crystal, space group, system, method, remark, result
YZnSn, P63/mmc, r2SCAN structure, HSE06 + Boltzmann transport with a constant mean free path, not checked against measurements, "transverse orbital magnetoresistance Δρ/ρ (averaged over three axes, with field times mean free path at 100 T nm) 2.0 %; transverse orbital magnetoresistance Δρ/ρ (averaged over three axes, with field times mean free path at 1000 T nm) 55 %; longitudinal orbital magnetoresistance Δρ/ρ (averaged over three axes, with field times mean free path at 100 T nm) 0.58 %; longitudinal orbital magnetoresistance Δρ/ρ (averaged over three axes, with field times mean free path at 1000 T nm) 5.5 %"
the reaction Al(CH3)2ClF* → Al(CH3)2F* + Cl* on Al-terminated Al3Ta(110), -, -, optB88-vdW//rev-vdW-DF2, this method puts whole depositions too far uphill, reaction energy (each species adsorbed separately) 0.15 eV
Mo(C6H6)2 adsorbed on Mo(110), -, -, optB88-vdW//rev-vdW-DF2, the same calculation in rev-vdW-DF2 missed its lab check on binding energies, harmonic free energy of adsorption at 10 Pa (200 °C) -0.74 eV; harmonic free energy of adsorption at 10 Pa (300 °C) -0.49 eV; harmonic free energy of adsorption at 10 Pa (400 °C) -0.24 eV
gas-phase DEA reaction SnCl3I + e⁻ → SnCl2I⁻ + Cl, -, -, B2GP-PLYP-D3(BJ)//ωB97X-D3(BJ), not checked against measurements, thermochemical threshold energy at 0 K -0.60 eV
gaseous Fe(OH)2, -, name: dihydroxoiron, ωB97M-V//ωB97X-D3(BJ), -, Fe 3d share of the orbital emptied by vertical ionization 100 %; root-mean-square radius of the orbital emptied by vertical ionization 0.8 Å
amorphous In-Ga-Zn oxide (In:Ga:Zn = 1:1:2), -, "O atom (bonded to 1 In and 2 Ga at 1.83 to 2.05 Å), defect-free, quenched sample 5", LAK on r²SCAN geometries, such values missed their lab check; a learned potential made the glass, quadrupole coupling C_Q of ¹⁷O 4.72 MHz
InGaZnO4 in a low-density amorphous state at 5.24 g/cm³, -, "Zn atom (neighbours O at 1.92, 1.92, 2.04 and 2.22 Å; nearest metal Zn at 2.95 Å), defect-free, quenched sample 2", r2SCAN meta-GGA, not checked against measurements; a learned potential made the glass, initial-state Zn 1s binding-energy shift (relative to its element's mean in the defect-free film) 0.15 eV
trifluoroacetylacetone (enol) adsorbed on bare Ru(0001), -, "coverage 0.99 per nm², intact", vdW-DF2, -, shortest bond from adsorbate C to surface Ru 2.27 Å
α-cristobalite SiO2(101) slab bearing 4.9 single silanols (≡Si-OH) per square nanometer of surface, -, "band of the rock of CH3 bonded to N (the 3rd highest in wavenumber of 3 such; 4 modes per cell) at the reacting site before the step O-Hf(C5H5)(NMe2)2* → O-HfH(C5H5)(NMe2)* + MeN=CH2 (earlier: HfCp(NMe2)3 binds at O-H and loses NMe2 as HNMe2), 1.6 nm² cell", rev-vdW-DF2, such values missed their lab check in r2SCAN+rVV10, harmonic wavenumber (intensity-weighted mean) 1047 cm-1
non-crystalline Ga-Zn oxide of metal composition Ga:Zn = 1:2, -, "O atom (bonded to 1 Ga and 2 Zn; 3.89 Å from the defect) at an O vacancy holding one H (charge +1; as H on metal; the missing O was bonded to 2 Ga and 1 Zn; nearest metals Ga at 1.7 Å, Zn at 2.9 Å, Ga at 3.0 Å, Zn at 3.4 Å and Zn at 3.4 Å)", LAK on r²SCAN geometries, such values missed their lab check; a learned potential made the glass, quadrupole coupling C_Q of ¹⁷O 4.77 MHz
Al2O3 on cation-terminated In0.5Ga0.5As(001), -, O atom (bonded to 2 Al at 1.73 to 1.83 Å with an angle of 131°; 4.6 Å from the defect's centre; 2.7 Å into the amorphous Al2O3 from the interface) at an As vacancy (charge +3; 1.9 Å into the In0.5Ga0.5As from the interface) in a stack, PBEsol ΔSCF on HSE06 geometries, atoms' shifts narrowly missed their lab check; one small model of the interface; the alloy is an ordered stand-in; includes a wider rearrangement of the stack; a bond of the stack has broken, final-state (screening) part of the O 1s shift (relative to the mean line inside the amorphous Al2O3 without the defect) -0.51 eV
aqueous-phase scission of the tungsten–oxygen bond in WO2(OH)-OWO2OH (a molecular model for WO3) by H3PO4, -, "3 further explicit waters, etchant at 1 mol/L, a path on which the metal first binds the new group", ωB97M-V/SMD//B3LYP-D4, "this method missed its lab check; no saddle was found, so a constrained structure stands in for it; in ωB97M-V/SMD it lies below a neighboring minimum, so is no barrier from that side; includes the metal's uptake of water; the metal may hold too few waters; forms with a further bridge, which can be much lower, were left out", "Gibbs energy of the third transition state relative to the separated reactants (W-O breaks, 25 °C) 8.0 kJ/mol"
gaseous ZnCl(OtBu), -, name: (tert-butoxo)chlorozinc, binary-encounter-Bethe (BEB) theory on Hartree-Fock orbitals with an ωB97M-V threshold, not checked against measurements, total electron-impact ionization cross section at 10 eV 0.0303 Å²; total electron-impact ionization cross section at 12 eV 0.260 Å²; total electron-impact ionization cross section at 15 eV 1.59 Å²; total electron-impact ionization cross section at 20 eV 5.25 Å²; total electron-impact ionization cross section at 30 eV 10.8 Å²; total electron-impact ionization cross section at 50 eV 15.8 Å²
solid Ni(C6H14NO)2 (C6H14NO has SMILES CN(C)C(C)(C)C[O-]), -, "molecular crystal, space group Pbca, 4 formula units per primitive cell", r²SCAN+rVV10//rev-vdW-DF2, the same calculation in rev-vdW-DF2 missed its lab check on differences between like compounds, static sublimation energy (no vibrations) 136.9 kJ/mol; sublimation enthalpy at 298 K 132.0 kJ/mol
Ge-site-doped SiGe (F-43m) with 8.7×10²⁰ Bi atoms per cm³ (3.7% of that sublattice), -, "ordered alloy, periodic array of neutral dopants, at the undoped r2SCAN lattice, no spin-orbit coupling", r2SCAN meta-GGA, not checked against measurements, number of free electrons per dopant 1
"gaseous N,N-dimethylpropylamine (NMe2Pr)", -, "C atom (bonded to 3 H and N; one of 2 alike), isolated molecule", r²SCAN ΔSCF on r²SCAN+rVV10 geometries, -, "core-level C 1s binding energy (from the vacuum level, calibrated to one measured line) 291.13 eV; core-level C 1s binding-energy shift (relative to C bonded to 4 H in gaseous CH4) 0.29 eV; initial-state part of the C 1s shift (relative to C bonded to 4 H in gaseous CH4) 0.92 eV; final-state (screening) part of the C 1s shift (relative to C bonded to 4 H in gaseous CH4) -0.63 eV"
3C-SiC, F-43m, "O on C's site next to a vacancy of C, in its lowest form at each charge", r2SCAN meta-GGA, not checked against measurements, "lowest principal value of the elastic dipole (positive if it expands the crystal) (charge +2, Fermi level at the valence band top) -20.5 eV; middle principal value of the elastic dipole (positive if it expands the crystal) (charge +2, Fermi level at the valence band top) -6.8 eV; highest principal value of the elastic dipole (positive if it expands the crystal) (charge +2, Fermi level at the valence band top) 20.8 eV"
alpha-arsenic selenide, -, "Y_{As} defect, on the 4e site with 3 Se neighbours at a mean 2.42 Å", r²SCAN+rVV10 with HSE06 band edges, a further charge may be stable, highest stable charge 2 e; lowest stable charge 0.00 e
"one antimony atom on an unsupported, defect-free monolayer of 1H-WSe2", -, -, r²SCAN+rVV10, this method missed its lab check, "binding energy (at its deepest site, against the free atom, positive if bound) 0.25 eV; energy relative to the free atom (at the transition state for passing through) 5.26 eV; energy relative to bulk Sb (at its deepest site) 2.54 eV; energy relative to bulk Sb (at the transition state for passing through) 8.05 eV"
cubic nickel disilicide, Fm-3m, "freestanding 0.38 nm thick membrane with (110) surface orientation, made, 2 atomic layers, 300 K, current along [1-10]", PBEsol on rescaled r²SCAN geometries, not checked against measurements, ballistic conductance per width (Fermi level shifted by -0.2 eV) 1.90 G₀/nm; ballistic conductance per width (Fermi level shifted by -0.1 eV) 1.92 G₀/nm; ballistic conductance per width (Fermi level shifted by +0.1 eV) 3.15 G₀/nm; ballistic conductance per width (Fermi level shifted by +0.2 eV) 3.76 G₀/nm
"dissociative electron ionisation of an isolated TiOCl2 molecule into TiOCl⁺, atomic chlorine and 2 outgoing electrons", -, -, B2GP-PLYP-D3(BJ)//ωB97X-D3(BJ), not checked against measurements, thermochemical threshold energy at 0 K 12.51 eV
"fluorinated monoclinic HfO2(-111), with 18.3 F per nm²", -, "one impact of a neutral 25 eV H atom, incident along the normal, on a line that passes 1.14 Å from F 1.0 Å above the top and 1.30 Å from Hf 0.5 Å below the top, slab at 0 K, depths below the host's highest atom, negative above it", r²SCAN molecular dynamics, "one trajectory, not a mean", gain in potential energy (at 42.8 fs) 2.40 eV; gain in potential energy (at 84.1 fs) 1.69 eV
hexagonal tantalum nitride, P-62m, "Cl_{i} defect, Cl takes a site of N and pushes that atom out, under 1 bar of Cl2, if no compound forms", r2SCAN meta-GGA, "not checked against measurements; the small cell strains the interstitial, raising its energy", log10 of the solubility in Cl atoms per host atom (100 °C) -95.2; log10 of the solubility in Cl atoms per host atom (400 °C) -55.0; log10 of the solubility in Cl atoms per host atom (800 °C) -36.2
"first intermediate in the aqueous cleavage of the Si-N bond of SiF-NH at a corner of the cage Si4(NH)6, whose other corners bear H (a cluster model of silicon nitride) by HF", -, "3 further explicit waters, etchant at 1 mol/L, associative path; at this point: adduct", ωB97M-V/SMD//B3LYP-D4, -, Si-N Wiberg bond order (bond to the leaving group) 0.73; intrinsic atomic orbital charge on the central Si 1.85 e; intrinsic atomic orbital charge on the leaving N -1.18 e